[r2SCAN meta-GGA] monoclinic Tl3Sb2AsTe6 (C2/m): directional harmonic mean hole mass ⟨1/mh*⟩⁻¹ = 0.165 m_0, shear modulus (VRH average) = 20.20 GPa, polycrystalline Young's modulus (Hill) = 50.53 GPa, TlAsTe2–TlSbTe2 mixing energy (R-3m endmembers as reference) = 4.526 meV per atom, isotropic Poisson ratio (VRH) = 0.251, longitudinal sound velocity vl (polycrystalline) = 2.926 km/s